According to DFT (r2SCAN), rhombohedral TiAlO3 in R-3 (+1.5% (0001) biaxial strain) has a net magnetization of 0.20 μB per atom.